Computed values

Q: What does revPBE+D3(BJ) give for a 2D slab of Ga2TeSe (P3m1) (3 layers) (remark: doubtful)?
A: The EA is 4.0 eV.

Task: estimate the DFT-PBEsol result for the (11-20) face of Ca2SbCl (P3m1) (6.9 Å film).
Answer: EA 2.9 eV

Task: estimate the DFT-PBEsol result for a substitutional Li impurity at the Cd site (site 4 of 5) in Cd5HgSe5Te (P3m1) (1 in 15).
Answer: a-axis length 4.325 Å, lattice parameter c 21.34 Å and ΔV_atom/V_atom -1.165 %

Task: estimate the DFT-PBE result for CaHgF4 (Cmmm).
Answer: calculated direct gap E_g,dir 2.626 eV

Task: estimate the DFT (LDA) result for PdZn (R-3m).
Answer: a-axis length 2.826 Å, lattice parameter c 11.85 Å, theoretical density 10.44 g/cm³, mean NN distance 2.562 Å and shortest nearest-neighbor distance 2.562 Å

Q: What does DFT-PBEsol give for neutral interstitial Br in Li4Cl3Br (C2/m) (under +3% of biaxial strain in the (001) plane ({311} on the underlying cubic axes), 32-atom cell)?
A: The largest host-atom relaxation distance is 1.383 Å.

Task: estimate the DFT (LDA) result for Cl substituting for S (site 3 of 3) in TaWS3Te (P3m1) (16.7% Cl) (remark: doubtful).
Answer: electronic density of states near the Fermi level (within about 0.4 eV) 0.218 states/eV per atom

Task: estimate the DFT-PBEsol result for Mn2FeCo3Ni6 (Pmm2).
Answer: electronic density of states near the Fermi level (within about 0.4 eV) 1.122 states/eV per atom, spin polarization near E_F -17.78 % and maximum site-projected spin moment 3.105 μB

Q: What does optB86b-vdW give for the (110) face of FeCo2NiB2 (Fmm2) (7.2 Å film)?
A: The electronic density of states near the Fermi level (within about 0.2 eV) is 0.937 states/eV per atom, the spin polarization near E_F is -51.70 % and the maximum site-projected spin moment is 2.539 μB.

Task: estimate the PBE+D3(BJ) result for a 2D slab of InGaSSe (R3m) (3 layers).
Answer: mean NN distance 2.513 Å, separation of the outermost nuclei along the surface normal 21.06 Å and average interlayer distance d 8.010 Å

Q: What does WC give for the (100) face of monoclinic Ga2O3 (11.9 Å film)?
A: The calculated energy band gap is 2.1 eV.
In experiments on bulk Ga2O3 (β, C2/m), the optical gap is 4.7 eV (single crystal, (100) face, UV transmission).

Task: estimate the PBE0@PBE result for a substitutional Hg impurity at the Li site (site 1 of 2) in Li2BaMgAsPO8 (P3) (16.7% Hg).
Answer: calculated largest spacing between adjacent energy levels near the Fermi level 3.191 eV, calculated energy of the lowest unoccupied state relative to the highest occupied state 1.748 eV, net spin magnetization integrated over the cell 1 μB and maximum site-projected spin moment 0.324 μB

Task: estimate the MACE-MPA-0+D3(BJ) (machine-learned potential) result for the neutral N interstitial in pilsenite (Bi4Te3) (28-atom cell, Te-rich).
Answer: ΔE_f 2.1 eV

Q: What does DFT-PBEsol give for Ag2Ga2SeS3 (C2)?
A: The highest Γ-point phonon frequency of the simulation cell is 344.9 cm⁻¹ and the mixing enthalpy with respect to I-42d AgGaS2 and I-42d AgGaSe2 is 3.291 meV atom⁻¹.

Task: estimate the DFT (r2SCAN) result for a neutral O vacancy (2-fold site) in MgV2O6 (C2/m) (27-atom cell).
Answer: largest host-atom relaxation distance 0.374 Å

Q: What does DFT-PBEsol give for the (11-20) surface of LaY3O6 (P3m1) (7.4 Å film)?
A: The E_vac − E_VBM is 4.3 eV.

Q: What does PET-MAD-S 1.6 (machine-learned potential) give for ZrMoWN3 (Cmc2_1)?
A: The compression modulus is 272 GPa.

Task: estimate the HSE06@PBE result for the (11-20) face of LaYO3 (P3m1) (3.8 Å film).
Answer: E_vac − E_VBM 5.5 eV

Q: What does DFT-PBE give for Pb2MoWO8 (I-4)?
A: The E_f is -1.9 eV per atom.

Task: estimate the DFT-PBEsol result for the (110) face of rock salt RbH (4.2 Å film).
Answer: slab thickness d between the centres of the outermost atoms 1.883 Å and shortest nearest-neighbor distance 2.700 Å

Task: estimate the DFT-PBE result for the (11-20) face of HfTiSi2C4 (P3m1) (8.1 Å film).
Answer: E_vac − E_VBM 4.0 eV

Task: estimate the DFT-PBE result for a 2D slab of AlGa7Te2Se2S4.
Answer: mixing enthalpy ΔH_mix with respect to Al4TeSeS2 and Ga4TeSeS2 in the same 2D structure 3.710 meV atom⁻¹

Task: estimate the DFT-PBEsol result for the (001) face of stishovite (SiO2) (6.7 Å film).
Answer: E_vac − E_VBM 6.8 eV
In experiments on SiO2 (amorphous), the ionisation energy is 9.4 eV.

Task: estimate the DFT-PBEsol result for In2Al2As3N (P3m1).
Answer: calculated energy band gap 0.0 eV

Q: What does DFT (LDA) give for a substitutional P impurity at the Se site in GeSe2 (P-3m1) (5.56% P)?
A: The electronic density of states near the Fermi level (within about 0.4 eV) is 0.364 states/eV per atom.

Q: What does revTPSS give for In2GaAsSb2 (Imm2) (remark: doubtful: it includes the strain energy of another functional's geometry)?
A: The E_f is -0.1 eV per atom.

Task: estimate the DFT-PBEsol result for a neutral Ga vacancy (next to 8 Ga, 3 Nb and 1 V) in NbVGa6 (C2/m) (24-atom cell).
Answer: mean outward relaxation of the nearest neighbours around the defect -0.080 Å and largest host-atom relaxation distance 0.188 Å

Task: estimate the DFT-PBEsol result for CaZnCu4 (Cmmm).
Answer: V/N 15 Å^3/atom

Q: What does DFT-PBEsol give for Li3Ag (Pm-3m)?
A: The V/N is 16 Å^3/atom.

Q: What does DFT (LDA) give for the neutral H interstitial in elpasolite Cs2NaYF6 (30-atom cell, from the pure elements) (remark: doubtful: it includes the strain energy of another functional's geometry)?
A: The ΔE_f is 3.3 eV.

Task: estimate the DFT-PBEsol result for InAlS3 (R3c).
Answer: static k value 18

Q: What does DFT-PBE give for the (010) face of SrSiN2 (P2_1/c) (10.9 Å film)?
A: The EA is 1.5 eV.